With PBEsol, we obtain for HfGe2SiO8 (Pmmm) (+1% uniaxial strain along [001]) a volume of 10.0 Å³/atom.

With PET-OMat-S (machine-learned potential), we obtain for monoclinic ordered Mg0.5Zn0.5O (#8) (P = 2 GPa) a volume of 12.1 Å³/atom.

With PBE+D3(BJ), we obtain for rhombohedral Li2GeTeO6 (#146) (-1% isotropic strain within the (11-20) plane) (remark: doubtful) a hole mass (harmonic mean over directions) of 1.967 m_e.

Calculations on orthorhombic BaSrZr2O6 (#25) (uniaxially strained by -1% along [100]) with GLLB-SC yield a computed band gap of 6.37 eV.